Calculated properties

Sc2Mn9Co3P7 [Pm] was studied in GGA-PBE, where its cell volume per atom equals 12 Å³ per atom.